Computed values

## isolated neutral Si–Nb atom pair, state: lowest found, energy reference: free atoms
scalar-relativistic ωB97M-V results
remark: not checked against measurements
interaction energy at a separation of 1.8 Å: 0.146 eV
interaction energy at a separation of 2 Å: -1.860 eV